Simulation summary

Crystal & System & Theory & Remark & Correlation energy U including structural relaxation [eV] \\
\hline
N-doped amorphous In-Ga-O (one N_O, In:Ga = 2:1) & site: O, original coordination: 4 In (2.12, 2.15, 2.24, 2.26 Å) & HISS & a learned potential made the glass; not checked against measurements, and a related check on crystals missed; a single hole may be bound too weakly; one site in one model & -0.55 \\